Crystal, Space group, Theory, Total magnetic moment per atom [μB per atom]
Ta2LiSe4, "Pmma, orthorhombic", r2SCAN meta-GGA, 0.00
Pt2Li, "P-3m1, trigonal", r2SCAN+rVV10, 0.00
Ga10Zn3Ge3P16, "P-43n, cubic", r2SCAN meta-GGA, 0.00
Fe2Mn6V7, "P4/mmm, tetragonal", r2SCAN meta-GGA, 0.30
Sn12IrCa4, "Im-3m, cubic", r2SCAN meta-GGA, 0.00
Th4Ge3Bi, "Cmcm, orthorhombic", r2SCAN+rVV10, 0.00
Mo12VZr4SbO48, "P3, trigonal", r2SCAN+rVV10, 0.00
InNi3, "P63/mmc, hexagonal", r2SCAN meta-GGA, 0.00
ScClF2, "Pmmn, orthorhombic", HSE06+D3, 0.00
HfCe3O8, "C2/c, monoclinic", r2SCAN meta-GGA, 0.00
SnAs (tin arsenide), "Pbam, orthorhombic", r2SCAN+rVV10, 0.00
LiBaSrOsO6, F-43m, r2SCAN meta-GGA, 0.10